Simulation summary

## monoclinic HfO2, H-La pair (H_{i}–La_{Hf}), charge -1, spin 1/2, about C1 symmetry, nucleus: Hf with 7 O at 2.04 to 2.24 Å, 5.64 Å from the atom with the most spin
HSE06 hybrid DFT results
remark: hardly checked against measurements for such a metal; this charge is never the stable one; the orbital term is left out, and may be large; the isotropic part lacks core polarization
isotropic ¹⁷⁷Hf hyperfine coupling a: 14.0 MHz
axial ¹⁷⁷Hf hyperfine coupling b (A∥ = a + 2b): -0.38 MHz